According to rSCAN, Se2Te (Pa-3) (remark: doubtful: it includes the strain energy of another functional's geometry) has an energy per atom referenced to the P41212 structure of 90.81 meV atom⁻¹.
According to r2SCAN meta-GGA, alpha-quartz silica has an energy per atom referenced to the P41212 structure of -6.21 meV atom⁻¹.